{"compound": "zinc-blende Ge0.5Si0.5", "system": "interstitial Zn, ordered model, neutral, 1e20 defects/cm³", "method": "r2SCAN + T-matrix and Boltzmann transport", "remark": "this method missed its lab check; the real, disordered material conducts heat much less well", "phonon thermal conductivity at 300 K including only the defect's force-constant perturbation and not its mass [W m⁻¹ K⁻¹]": 75.0}
{"compound": "Si", "system": "substitutional W, neutral, 2 unpaired electrons, 1e20 defects/cm³", "method": "PBEsol (partly with r2SCAN force constants) + T-matrix and Boltzmann transport", "remark": "the same calculation in r2SCAN missed its lab check; leaves out scattering by the defect's spin or reorientation; from a small supercell, whose images affect the defect strongly", "κ_ph at 300 K for a 20 nm phonon-boundary scattering length [W m⁻¹ K⁻¹]": 10.9, "κ_ph at 300 K for a 100 nm phonon-boundary scattering length [W m⁻¹ K⁻¹]": 19.0, "κ_ph at 300 K for a 1000 nm phonon-boundary scattering length [W m⁻¹ K⁻¹]": 26.6}
{"compound": "4H-SiC", "space_group": "P6_3mc, #186", "system": "Bi incorporated on the Si sublattice, 4H polytype, hexagonal (h) Si site, charge +1, no free-carrier scattering, 1e20 defects/cm³, averaged over directions", "method": "PBEsol (partly with r2SCAN force constants) + T-matrix and Boltzmann transport", "remark": "the same calculation in r2SCAN missed its lab check on dopants that give free carriers; the defect's scattering is probably a little low; from a small supercell, whose images affect the defect strongly", "LTC at 300 K with the defect modelled solely by changes in interatomic force constants [W m⁻¹ K⁻¹]": 310}
{"compound": "MgO", "system": "vacancy on the Mg sublattice, charge -2, no free-carrier scattering, 1e20 defects/cm³", "method": "HSE06 (partly with r2SCAN force constants) + T-matrix and Boltzmann transport", "remark": "the same calculation in r2SCAN missed its lab check on dopants that give free carriers; the defect's scattering is probably a little low; the change in the bonds probably reaches beyond the atoms calculated; a lower structure may have been missed; this charge state may not be the stable one", "κ_ph at 300 K for a 20 nm phonon-boundary scattering length [W m⁻¹ K⁻¹]": 16.4, "κ_ph at 300 K for a 100 nm phonon-boundary scattering length [W m⁻¹ K⁻¹]": 25.5, "κ_ph at 300 K for a 1000 nm phonon-boundary scattering length [W m⁻¹ K⁻¹]": 34.4}
{"compound": "ZnInGaO4", "space_group": "R3m, #160", "system": "Sn incorporated on the In sublattice, ordered model, charge +1, no free-carrier scattering, 1e20 defects/cm³, averaged over directions", "method": "r2SCAN + T-matrix and Boltzmann transport", "remark": "this method missed its lab check on dopants that give free carriers; the defect's scattering is probably a little low; the real, disordered material conducts heat much less well", "κ_ph at 300 K for a 20 nm phonon-boundary scattering length [W m⁻¹ K⁻¹]": 5.62, "κ_ph at 300 K for a 100 nm phonon-boundary scattering length [W m⁻¹ K⁻¹]": 10.1, "κ_ph at 300 K for a 1000 nm phonon-boundary scattering length [W m⁻¹ K⁻¹]": 17.2}
{"compound": "GaN", "system": "interstitial B, charge +3, no free-carrier scattering, averaged over directions", "method": "HSE06 (partly with r2SCAN force constants) + T-matrix and Boltzmann transport", "remark": "the same calculation in r2SCAN missed its lab check on dopants that give free carriers; the defect's scattering is probably a little low; rough, as it's largely extrapolated to long waves; from a small supercell, whose images affect the defect strongly", "k_L (300 K, defect conc. 1e21 cm⁻³) [W m⁻¹ K⁻¹]": 22.9}
{"compound": "zinc-blende AlAs", "space_group": "F-43m", "system": "interstitial Fe, neutral, 2 unpaired electrons", "method": "HSE06 (partly with r2SCAN force constants) + T-matrix and Boltzmann transport", "remark": "the same calculation in r2SCAN missed its lab check; leaves out scattering by the defect's spin or reorientation", "lattice thermal conductivity at 300 K for a defect concentration of 1 × 10¹⁷ cm⁻³ [W m⁻¹ K⁻¹]": 100, "phonon heat conductivity for 1 × 10¹⁸ defects per cubic centimetre at 300 K [W m⁻¹ K⁻¹]": 98.7, "κ_L at 300 K with 1 × 10¹⁹ defects/cm³ [W m⁻¹ K⁻¹]": 88.4, "lattice thermal conductivity at 300 K for a defect concentration of 1 × 10²⁰ cm⁻³ [W m⁻¹ K⁻¹]": 51.8, "k_L (300 K, defect conc. 1e21 cm⁻³) [W m⁻¹ K⁻¹]": 19.6}
{"compound": "monoclinic HfO2", "space_group": "P2_1/c, #14", "system": "Si incorporated on the Hf sublattice, charge -2, no free-carrier scattering, 1e20 defects/cm³, averaged over directions", "method": "HSE06 (partly with r2SCAN force constants) + T-matrix and Boltzmann transport", "remark": "the same calculation in r2SCAN missed its lab check on dopants that give free carriers; the host's anharmonic force constants fit less well than usual", "phonon thermal conductivity at 300 K with the defect's mass mismatch but unchanged force constants [W m⁻¹ K⁻¹]": 12.2}
{"compound": "zinc-blende GaP", "space_group": "F-43m", "system": "interstitial Zn, charge +2, no free-carrier scattering", "method": "PBEsol (partly with r2SCAN force constants) + T-matrix and Boltzmann transport", "remark": "the same calculation in r2SCAN missed its lab check on dopants that give free carriers; the defect's scattering is probably a little low", "lattice thermal conductivity at 300 K for a defect concentration of 1 × 10¹⁷ cm⁻³ [W m⁻¹ K⁻¹]": 96.4, "phonon heat conductivity for 1 × 10¹⁸ defects per cubic centimetre at 300 K [W m⁻¹ K⁻¹]": 92.1, "κ_L at 300 K with 1 × 10¹⁹ defects/cm³ [W m⁻¹ K⁻¹]": 71.0, "lattice thermal conductivity at 300 K for a defect concentration of 1 × 10²⁰ cm⁻³ [W m⁻¹ K⁻¹]": 37.3, "k_L (300 K, defect conc. 1e21 cm⁻³) [W m⁻¹ K⁻¹]": 16.1}
{"compound": "tetragonal rutile SnO2", "system": "Na incorporated on the Sn sublattice, charge -3, no free-carrier scattering, 1e20 defects/cm³, averaged over directions", "method": "r2SCAN + T-matrix and Boltzmann transport", "remark": "this method missed its lab check on dopants that give free carriers; the change in the bonds probably reaches beyond the atoms calculated", "phonon thermal conductivity at 300 K with the defect's mass mismatch but unchanged force constants [W m⁻¹ K⁻¹]": 40.4}
{"compound": "beta-Ga2O3", "space_group": "C2/m", "system": "Ta on Ga's site, octahedral Ga site, charge +2, no free-carrier scattering, 1e20 defects/cm³, averaged over directions", "method": "PBEsol (partly with r2SCAN force constants) + T-matrix and Boltzmann transport", "remark": "the same calculation in r2SCAN missed its lab check on dopants that give free carriers; the defect's scattering is probably a little low", "κ_ph at 300 K for a 20 nm phonon-boundary scattering length [W m⁻¹ K⁻¹]": 4.78, "κ_ph at 300 K for a 100 nm phonon-boundary scattering length [W m⁻¹ K⁻¹]": 7.04, "κ_ph at 300 K for a 1000 nm phonon-boundary scattering length [W m⁻¹ K⁻¹]": 10.2}
{"compound": "zinc-blende InAs", "space_group": "F-43m", "system": "Ta on In's site, charge +2, no free-carrier scattering, 1e20 defects/cm³", "method": "r2SCAN + T-matrix and Boltzmann transport", "remark": "this method missed its lab check on dopants that give free carriers; the defect's scattering is probably a little low; the change in the bonds probably reaches beyond the atoms calculated; the host's gap nearly or wholly closes in this functional", "LTC at 300 K with the defect modelled solely by changes in interatomic force constants [W m⁻¹ K⁻¹]": 14.4}
{"compound": "InN", "system": "vacancy on the In sublattice, charge -3, no free-carrier scattering, averaged over directions", "method": "r2SCAN + T-matrix and Boltzmann transport", "remark": "this method missed its lab check on dopants that give free carriers; the defect's scattering is probably a little low; rough, as it's largely extrapolated to long waves; a lower structure may have been missed; this charge state may not be the stable one", "k_L (300 K, defect conc. 1e21 cm⁻³) [W m⁻¹ K⁻¹]": 9.46}
{"compound": "CdTe", "method": "HSE06 (partly with r2SCAN force constants) + Boltzmann transport (3- and 4-phonon scattering)", "remark": "well above measurements, though those samples conduct poorly", "isotopically pure lattice thermal conductivity at 300 K [W m⁻¹ K⁻¹]": 6.75}
{"compound": "AlSb", "system": "H incorporated on the Sb sublattice, charge -2, H relaxed off the site, like an interstitial beside a vacancy, no free-carrier scattering", "method": "HSE06 (partly with r2SCAN force constants) + T-matrix and Boltzmann transport", "remark": "the same calculation in r2SCAN missed its lab check on dopants that give free carriers; the defect's scattering is probably a little low; from a small supercell, whose images affect the defect strongly; rough, as an atom is too loosely held to be harmonic", "lattice thermal conductivity at 300 K for a defect concentration of 1 × 10¹⁷ cm⁻³ [W m⁻¹ K⁻¹]": 66.7, "phonon heat conductivity for 1 × 10¹⁸ defects per cubic centimetre at 300 K [W m⁻¹ K⁻¹]": 56.8, "κ_L at 300 K with 1 × 10¹⁹ defects/cm³ [W m⁻¹ K⁻¹]": 30.0, "lattice thermal conductivity at 300 K for a defect concentration of 1 × 10²⁰ cm⁻³ [W m⁻¹ K⁻¹]": 7.70}
{"compound": "bixbyite In2O3", "space_group": "Ia-3", "system": "Si on In's site, S6-symmetric In site, charge +1, no free-carrier scattering", "method": "HSE06 (partly with r2SCAN force constants) + T-matrix and Boltzmann transport", "remark": "the same calculation in r2SCAN missed its lab check on dopants that give free carriers; the defect's scattering is probably a little low", "lattice thermal conductivity at 300 K for a defect concentration of 1 × 10¹⁷ cm⁻³ [W m⁻¹ K⁻¹]": 12.8, "phonon heat conductivity for 1 × 10¹⁸ defects per cubic centimetre at 300 K [W m⁻¹ K⁻¹]": 12.7, "κ_L at 300 K with 1 × 10¹⁹ defects/cm³ [W m⁻¹ K⁻¹]": 12.6, "lattice thermal conductivity at 300 K for a defect concentration of 1 × 10²⁰ cm⁻³ [W m⁻¹ K⁻¹]": 11.8, "k_L (300 K, defect conc. 1e21 cm⁻³) [W m⁻¹ K⁻¹]": 8.55}
{"compound": "ZnO", "system": "La incorporated on the Zn sublattice, charge +1, no free-carrier scattering, 1e20 defects/cm³, averaged over directions", "method": "r2SCAN + T-matrix and Boltzmann transport", "remark": "this method missed its lab check on dopants that give free carriers; the defect's scattering is probably a little low", "κ_ph at 300 K for a 20 nm phonon-boundary scattering length [W m⁻¹ K⁻¹]": 8.92, "κ_ph at 300 K for a 100 nm phonon-boundary scattering length [W m⁻¹ K⁻¹]": 14.8, "κ_ph at 300 K for a 1000 nm phonon-boundary scattering length [W m⁻¹ K⁻¹]": 20.1}
{"compound": "α-Al2O3", "system": "Si incorporated on the O sublattice, charge +4, Si relaxed off the site, like an interstitial beside a vacancy, no free-carrier scattering, averaged over directions", "method": "r2SCAN + T-matrix and Boltzmann transport", "remark": "this method missed its lab check on dopants that give free carriers; the defect's scattering is probably a little low", "lattice thermal conductivity at 300 K for a defect concentration of 1 × 10¹⁷ cm⁻³ [W m⁻¹ K⁻¹]": 39.5, "phonon heat conductivity for 1 × 10¹⁸ defects per cubic centimetre at 300 K [W m⁻¹ K⁻¹]": 39.2, "κ_L at 300 K with 1 × 10¹⁹ defects/cm³ [W m⁻¹ K⁻¹]": 36.7, "lattice thermal conductivity at 300 K for a defect concentration of 1 × 10²⁰ cm⁻³ [W m⁻¹ K⁻¹]": 25.2, "k_L (300 K, defect conc. 1e21 cm⁻³) [W m⁻¹ K⁻¹]": 11.6}
{"compound": "AlN", "system": "interstitial Fe, neutral, 2 unpaired electrons, 1e20 defects/cm³, averaged over directions", "method": "HSE06 (partly with r2SCAN force constants) + T-matrix and Boltzmann transport", "remark": "the same calculation in r2SCAN missed its lab check; leaves out scattering by the defect's spin or reorientation", "phonon thermal conductivity at 300 K including only the defect's force-constant perturbation and not its mass [W m⁻¹ K⁻¹]": 194}
{"compound": "GaAs", "system": "La incorporated on the Ga sublattice, neutral, La relaxed off the site, 1e20 defects/cm³", "method": "HSE06 (partly with r2SCAN force constants) + T-matrix and Boltzmann transport", "remark": "the same calculation in r2SCAN missed its lab check; from a small supercell, whose images affect the defect strongly; rough, as an atom is too loosely held to be harmonic", "κ_ph at 300 K for a 20 nm phonon-boundary scattering length [W m⁻¹ K⁻¹]": 5.07, "κ_ph at 300 K for a 100 nm phonon-boundary scattering length [W m⁻¹ K⁻¹]": 8.88, "κ_ph at 300 K for a 1000 nm phonon-boundary scattering length [W m⁻¹ K⁻¹]": 12.8}
{"compound": "cubic BAs", "system": "interstitial Ni, neutral, 1e20 defects/cm³", "method": "PBEsol (partly with r2SCAN force constants) + T-matrix and Boltzmann transport", "remark": "the same calculation in r2SCAN missed its lab check", "phonon thermal conductivity at 300 K including only the defect's force-constant perturbation and not its mass [W m⁻¹ K⁻¹]": 175}
{"compound": "BN", "space_group": "F-43m", "system": "interstitial H, charge +1, no free-carrier scattering", "method": "r2SCAN + T-matrix and Boltzmann transport", "remark": "this method missed its lab check on dopants that give free carriers; the defect's scattering is probably a little low; rough, as an atom is too loosely held to be harmonic", "lattice thermal conductivity at 300 K for a defect concentration of 1 × 10¹⁷ cm⁻³ [W m⁻¹ K⁻¹]": 813, "phonon heat conductivity for 1 × 10¹⁸ defects per cubic centimetre at 300 K [W m⁻¹ K⁻¹]": 802, "κ_L at 300 K with 1 × 10¹⁹ defects/cm³ [W m⁻¹ K⁻¹]": 716, "lattice thermal conductivity at 300 K for a defect concentration of 1 × 10²⁰ cm⁻³ [W m⁻¹ K⁻¹]": 452, "k_L (300 K, defect conc. 1e21 cm⁻³) [W m⁻¹ K⁻¹]": 182}
{"compound": "InP", "system": "W incorporated on the In sublattice, charge +1, 2 unpaired electrons, no free-carrier scattering, 1e20 defects/cm³", "method": "PBEsol (partly with r2SCAN force constants) + T-matrix and Boltzmann transport", "remark": "the same calculation in r2SCAN missed its lab check on dopants that give free carriers; the defect's scattering is probably a little low; leaves out scattering by the defect's spin or reorientation", "LTC at 300 K with the defect modelled solely by changes in interatomic force constants [W m⁻¹ K⁻¹]": 27.7}
{"compound": "wurtzite BeO", "space_group": "P63mc", "system": "Mg on Be's site, charge -2, no free-carrier scattering, 1e20 defects/cm³", "method": "r2SCAN + T-matrix and Boltzmann transport", "remark": "this method missed its lab check on dopants that give free carriers; the defect's scattering is probably a little low", "in-plane (⊥ c) lattice thermal conductivity at 300 K [W m⁻¹ K⁻¹]": 81.9, "lattice thermal conductivity along the c axis at 300 K [W m⁻¹ K⁻¹]": 96.7}